Calculated properties

At the PBEsol on HSE06 geometries level, substitutional tin on the hafnium site (SnHf) in m-HfO<sub>2</sub> (charge -1, spin 1/2, about C1 symmetry, nucleus: O with 2 Hf at 2.02 to 2.10 Å and 1 Sn at 2.09 Å, 2.09 Å from the atom with the most spin) (remark: this charge is never the stable one) shows an a<sub>iso</sub>(¹⁷O) of -67.2 MHz, a uniaxial hyperfine constant b of the oxygen-17 nucleus (A∥ = a + 2b) of -9.38 MHz, an e²qQ/h for ¹⁷O of -2.66 MHz and a Voronoi spin population of the atom of 0.067 electrons.
According to PBEsol on HSE06 geometries, a tin–oxygen defect pair (Sn<sub>Si</sub>–O<sub>i</sub>) in alpha-quartz SiO<sub>2</sub> (charge +2, spin 1, about C1 symmetry, nucleus: O with 1 O at 1.22 Å, part of the defect and with the most spin) has an a<sub>iso</sub>(¹⁷O) of -13.3 MHz, a uniaxial hyperfine constant b of the oxygen-17 nucleus (A∥ = a + 2b) of 49.8 MHz, an e²qQ/h for ¹⁷O of -8.98 MHz and a Voronoi spin population of the atom of 1.085 electrons.